Simulation summary

1. LaSb4Th3 (Cmmm): phonons alone in r2SCAN, at 300 K r2SCAN electron mean free path at 300 K 7.7 nm
2. CFO3RbSr (P-6m2): optB86b-vdW density 3.61 g/cc, energy relative to the most stable decomposition products -8 meV/atom
3. La4Te3Zn (Cmmm): r2SCAN+rVV10 bulk modulus 56 GPa
4. N4TaZr4 (I4/m): r2SCAN+rVV10 calculated VBM–CBM gap 0.00 eV